Calculated properties

We ran one-shot HSE06 on r2SCAN+rVV10 orbitals and geometries on a free-standing (001) film of 6 cation layers cut from polar orthorhombic (Pca21) HfO2 (polar axis c, with 1 H2O taken up on each face and 1 × (H⁺ taken off on the positive face and H⁺ added on the negative face) per 26 Å² cell) (remark: not checked against measurements; sensitive to the arrangement of H; the k-mesh can miss a band edge) and found that its ionisation energy (polarization's positive face) is 7.77 eV, its ionisation energy (polarization's negative face) is 6.53 eV, its electron affinity (polarization's positive face) is 2.08 eV, its electron affinity (polarization's negative face) is 0.84 eV and its calculated band gap (counting any surface states) is 5.69 eV.
We ran one-shot HSE06 on r2SCAN+rVV10 orbitals and geometries on a freestanding (110)-oriented tetragonal ZrO2 (P42/nmc) thin film with a thickness of 6 cation layers (1 adsorbed H2O per face per 26 Å² surface unit cell, indices based on a 3.6 × 3.6 × 5.2 Å unit cell) (remark: this method missed its lab check; it may have no barrier to the lower form; sensitive to the arrangement of H; only metastable; the k-mesh can miss a band edge) and found that its ionisation energy (from the bulk band edge, face with the higher vacuum level) is 7.92 eV and its ionisation energy (from the bulk band edge, face with the lower vacuum level) is 7.83 eV.